derived from r2SCAN and from the RPA on formation and cohesion (on PBEsol's orbitals) run on hexagonal lanthanum(III) bromide (P6_3/m) finished: RPA correction to the DFT formation energy = 0.09 eV atom⁻¹